Calculated properties

Li$_{4}$NiZn$_{3}$ in No. 123, on the lattice of Mg4NiZn3 by DFT-HSE06 -> DOS near E$_{F}$ (about ±0.2 eV) 0.368 states/eV per atom
LuScSe$_{2}$ in No. 166 by HISS -> DOS near E$_{F}$ (about ±0.2 eV) 0.441 states/eV per atom, average v$_{F}$ 7.635 10⁵ m/s